Task: estimate the r2SCAN result for a (1 1 -4)-oriented surface of Nb₂O₉V₄ in Cc, No. 9.
Answer: surface energy per unit area 1.57 J/m^2

Q: What does r2SCAN give for a (10-17)-oriented surface of Fe₈MoTi₃ in R3m, No. 160?
A: The surface energy per unit area is 2.60 J/m^2.

Q: What does PBEsol give for a (2 1 3)-oriented surface of FeNb₂ in I4/mmm, No. 139?
A: The surface energy per unit area is 2.63 J/m^2.

Task: estimate the r2SCAN result for a (1 1 0)-oriented surface of Al₄CoFe₃ in P4/mmm, No. 123.
Answer: surface energy per unit area 2.18 J/m^2